When Mg on Hf's site next to interstitial H in HfO2 (Pca21) (charge 0, spin 1/2, about C1 symmetry, nucleus: Hf with 7 O at 2.02 to 2.24 Å, 2.24 Å from the atom with the most spin) is calculated with r2SCAN on HSE06 geometries (remark: this charge is never the stable one; the electron may be partly the host's own), the site spin magnetisation (Voronoi-cell integration) is -0.010 electrons.

When an Al_{Si}-Se_{Si} pair in Si (charge 0, spin 1/2, about C3v symmetry, nucleus: Si with 4 Si at 2.35 to 2.36 Å, 5.83 Å from the atom with the most spin, mean of 3 alike) is calculated with DD-PBE0 on HSE06 geometries (remark: probably depends on the cell's size), the site spin magnetisation (Voronoi-cell integration) is 0.004 electrons.

We ran PBEsol on HSE06 geometries on a Si_{C}-Ti_{Si} pair in 4H-SiC (No. 186) (4H polytype, charge -1, spin 1/2, on the quasi-cubic site of C and the quasi-cubic site of Si, about Cs symmetry, nucleus: Si with 3 Si at 2.17 Å and 1 Ti at 2.35 Å, part of the defect, 2.35 Å from the atom with the most spin) and found that its site spin magnetisation (Voronoi-cell integration) is 0.012 electrons.